{"compound": "monoclinic BaZrAsPO8", "space_group": "Cm, no. 8", "system": "biaxially strained by -0.8% in the (001) plane", "method": "HSE06", "calculated electronic band gap [eV]": 6.0}
{"compound": "GaSbO4", "space_group": "F-43m", "method": "MS-B86bl", "calculated electronic band gap [eV]": 2.1}
{"compound": "orthorhombic Al2NP", "space_group": "Pmc21, no. 26", "method": "HSE06", "calculated electronic band gap [eV]": 1.5}
{"compound": "La2Zr2O7", "space_group": "C2/m", "method": "DD-RSH-CAM", "calculated electronic band gap [eV]": 7.2}
{"compound": "orthorhombic BaPdZn2Sn", "space_group": "Imm2, no. 44", "system": "at 2 GPa", "method": "HSE12s", "calculated electronic band gap [eV]": 0.0}
{"compound": "rhombohedral Na2InRhCl6", "space_group": "R3, no. 146", "method": "HSE06", "calculated electronic band gap [eV]": 2.8}
{"compound": "ScRh2Si2", "space_group": "Fmmm", "method": "PBEsol+DMFT", "calculated electronic band gap [eV]": 0.0}
{"compound": "monoclinic mercury(II) cyanamide (HgCN2)", "space_group": "P21/c, no. 14", "system": "biaxially strained by -3% in the (010) plane", "method": "r2SCAN+SOC", "calculated electronic band gap [eV]": 2.1}
{"compound": "Sr2YAgSe4", "space_group": "P2/m", "system": "at 2 GPa", "method": "r2SCAN", "calculated electronic band gap [eV]": 1.0}
{"compound": "tetragonal LaCoNiP2", "space_group": "I-4m2, no. 119", "method": "HSE06", "calculated electronic band gap [eV]": 0.0}
{"compound": "tetragonal zircon BiVO4", "space_group": "I41/amd", "method": "LDA", "calculated electronic band gap [eV]": 2.5}
{"compound": "orthorhombic silicon dioxide (SiO2)", "space_group": "C2221, no. 20", "system": "under +2.4% shear between [100] and [010]", "lab value": "unstrained SiO2 (quartz, P3121): band gap 9.0 eV (approximate)", "method": "HSE06", "calculated electronic band gap [eV]": 7.5}
{"compound": "tetragonal Al3P2As", "space_group": "P-4m2, no. 115", "method": "HSE12", "calculated electronic band gap [eV]": 2.3}
{"compound": "Mg2ZnO3", "space_group": "I4/mmm", "system": "-2.4% uniaxial strain along [110]", "method": "PBEsol+D3(BJ)", "calculated electronic band gap [eV]": 2.4}
{"compound": "orthorhombic Sr2BiSb2", "space_group": "Immm, no. 71", "method": "HSE06", "calculated electronic band gap [eV]": 0.0}
{"compound": "trigonal Hf2Sn3S10", "space_group": "P-3m1, no. 164", "method": "HSE06+D3(BJ)", "calculated electronic band gap [eV]": 1.7}
{"compound": "monoclinic Zr3TiSe2Te6", "space_group": "P2/m, no. 10", "system": "biaxially strained by +1% in the (001) plane", "method": "r2SCAN+D3(BJ)", "calculated electronic band gap [eV]": 0.0}
{"compound": "tetragonal KNaZn2P2", "space_group": "P4mm, no. 99", "method": "WC", "calculated electronic band gap [eV]": 0.6}
{"compound": "L12 TiPd3", "space_group": "Pm-3m, no. 221", "system": "biaxially strained by -0.75% in the (111) plane", "method": "HISS", "calculated electronic band gap [eV]": 0.0}
{"compound": "monoclinic NaTlCdS2", "space_group": "C2/m, no. 12", "method": "TPSSh", "calculated electronic band gap [eV]": 1.8}
{"compound": "KAsF4", "space_group": "C2", "method": "r2SCAN", "calculated electronic band gap [eV]": 5.3}
{"compound": "RhAsSe", "space_group": "P213", "system": "+1.5% biaxial strain in the (111) plane", "method": "PBEsol", "calculated electronic band gap [eV]": 0.7}
{"compound": "rhombohedral Ge5SSe2Te2", "space_group": "R3m, no. 160", "method": "HSE06", "calculated electronic band gap [eV]": 0.4}
{"compound": "trigonal CsZnBiF6", "space_group": "P312, no. 149", "system": "biaxially strained by -1.5% in the (10-10) plane", "method": "evGW0@PBEsol", "calculated electronic band gap [eV]": 7.8}